First-principles data

compound & space group & system & functional & remark & result \\
\hline
the reaction Rh(Me-amd)* + H* → Rh* + HMe-amd* on Rh(111) & - & HMe-amd: N,N'-dimethylacetamidine, Me-amd: N,N'-dimethylacetamidinate & r2SCAN+rVV10//rev-vdW-DF2 & this method puts whole depositions too far uphill; the slab's lower magnetic state isn't used & reaction energy with each species adsorbed separately 0.15 eV \\
the reaction Ti(N(CH3)2)3* → Ti(N(CH3)2)2* + N(CH3)2* on Al-terminated Al3Ti(110) & - & - & rev-vdW-DF2 & this method missed its lab check; the program warned about an electronic state & activation energy (E$_{a}$) relative to the adsorbed reactant state 1.02 eV \\
Zr2Si & I4/mcm & stoichiometric crystal & PBEsol + transition-state theory with r2SCAN vibrations & the same calculation in r2SCAN missed its lab check on diffusion in compounds; a lower path may exist & activation energy for net-transport (non-tracer) diffusion of Zr in the basal plane at 300 °C 5.52 eV; log10 D of Zr (D in cm²/s, net transport, not tracer) at 100 °C, perpendicular to the c axis -74.6; log10 D of Zr (D in cm²/s, net transport, not tracer) at 300 °C, perpendicular to the c axis -48.6; log10 D of Zr (D in cm²/s, net transport, not tracer) at 400 °C, perpendicular to the c axis -41.4 \\
low-density a-InGaZnO$_{4}$ model with ρ = 4.75 g·cm⁻³ & - & Ga atom (bonded to 4 O at 1.81 to 1.90 Å) (the lower in coupling of 2 such), quenched sample no. 1, free of defects & r2SCAN with semicore states & such values missed their lab check; a learned potential made the glass & ⁷¹Ga quadrupolar coupling constant C_Q -20.0 MHz \\